Computed values

β-AlGaO3/β-Al0.75Ga1.25O3 on β-Ga2O3(010) by a dielectric-dependent hybrid with spin–orbit coupling => conduction band offset (β-Al₀.₇₅Ga₁.₂₅O₃ relative to β-AlGaO₃) -0.318 eV, calculated band gap Eg of β-AlGaO₃ 6.116 eV, calculated band gap Eg of β-Al₀.₇₅Ga₁.₂₅O₃ 5.781 eV